Computed values

| formula | system | theory | C$_{Q}$(¹¹B) [MHz] | spin density integrated over the atom's Voronoi cell [electrons] |
|---|---|---|---|---|
| 4H-SiC | pair made of a boron substitutional on silicon and a vanadium substitutional on silicon, 4H polytype, charge -1, spin 1/2, on the hexagonal site of Si and the quasi-cubic site of Si, about C1 symmetry, nucleus: B with 4 C at 1.73 to 1.79 Å, part of the defect, 3.0 Å from the atom with the most spin | r2SCAN on HSE06 geometries | 0.27 | 0.016 |
| c-BN | pair made of a carbon substitutional on nitrogen and a boron-site vacancy (CN–VB), charge -1, spin 1/2, about Cs symmetry, nucleus: B with 4 N at 1.50 to 1.58 Å, 1.5 Å from the atom with the most spin, mean of 2 alike | r2SCAN on HSE06 geometries | -0.69 | -0.007 |
| GaN | pair made of a boron substitutional on gallium and an indium substitutional on gallium (BGa–InGa), charge +1, spin 1/2, about C1 symmetry, nucleus: B with 3 N at 1.51 to 1.54 Å, part of the defect, 2.78 Å from the atom with the most spin | r2SCAN on HSE06 geometries | 3.67 | -0.003 |